Computed values

hydroxylated α-quartz SiO2(0001) (9.7 geminal OH/nm²), C atom (bonded to 3 H and C; one of 2 alike) of intact adsorbed AlMe2(OiPr), coverage 0.70 per nm²
functional: r²SCAN ΔSCF on r²SCAN+rVV10 geometries
remark: its lab check passed, but had no case like this
BE(C 1s) relative to E_vac of the surface prior to adsorption (single-line experimental calibration): 289.83 eV

pristine Mo(110), C atom (bonded to 3 H and Ga, and to Mo of the surface; one of 3 alike) of intact adsorbed GaMe3, coverage 0.89 per nm²
functional: PBEsol ΔSCF on r²SCAN+rVV10 geometries
remark: its lab check passed, but had no case like this; at best metastable, as a reacted form is lower
Fermi-referenced C 1s XPS binding energy calibrated to a single measured peak: 283.65 eV

hydroxylated m-HfO2(-111) slab with 2.3 singly coordinated and 2.3 bridge-bonded OH groups per nm² of surface, C atom (in C6H18N3Zr; bonded to 3 H and N; one of 6 alike) of reacted Zr(NMe2)4 (split into C6H18N3Zr (on Hf and O) and C2H7N (with H from the slab, with no bond to the surface)), coverage 0.76 per nm²
functional: HSE06 ΔSCF on r²SCAN+rVV10 geometries
remark: its lab check passed, but had no case like this; other products may be lower
BE(C 1s) relative to E_vac of the surface prior to adsorption (single-line experimental calibration): 290.76 eV

Ru(0001), with a quarter layer of O in hcp hollows (2×2), C atom (bonded to O and 2 C) of intact adsorbed hexafluoroacetylacetone (enol), coverage 0.99 per nm²
functional: r²SCAN ΔSCF on r²SCAN+rVV10 geometries
remark: its lab check passed, but had no case like this
Fermi-referenced C 1s XPS binding energy calibrated to a single measured peak: 285.77 eV

hydroxylated α-Al2O3(0001), with 15.3 bridging OH per nm², C atom (in C2F3O2; bonded to 2 O and C) of the adsorbed product of the step OH* + CF3COOH → O2CCF3* + H2O, coverage 0.73 per nm²
functional: r²SCAN ΔSCF on r²SCAN+rVV10 geometries
remark: its lab check passed, but had no case like this; the product may have lower forms; less sure, as electrons probably drifted into a level that the hole pulls down
BE(C 1s) relative to E_vac of the surface prior to adsorption (single-line experimental calibration): 293.40 eV

F–Si(100)(2×1) with one Si–F bond per dimer atom, C atom (in C5H13AlO; bonded to H, O and 2 C) of reacted AlMe2(OiPr) (turned into C5H13AlFO (with F from the slab, on Si)), coverage 0.85 per nm²
functional: HSE06 ΔSCF on r²SCAN+rVV10 geometries
remark: its lab check passed, but had no case like this; other products may be lower; less sure, as electrons probably drifted into a level that the hole pulls down
BE(C 1s) relative to E_vac of the surface prior to adsorption (single-line experimental calibration): 292.96 eV

bare a-InGaZnO4, C atom (in C4H10Ga; bonded to 2 H, C and Ga; C-C 1.53 Å, C-Ga 1.96 Å) of reacted GaEt3 (split into C4H10Ga (on O) and C2H5 (on Ga)), coverage 0.86 per nm²
functional: HSE06 ΔSCF on r²SCAN+rVV10 geometries
remark: its lab check passed, but had no case like this; one small patch, and a learned potential made the glass; other products may be lower
BE(C 1s) relative to E_vac of the surface prior to adsorption (single-line experimental calibration): 289.05 eV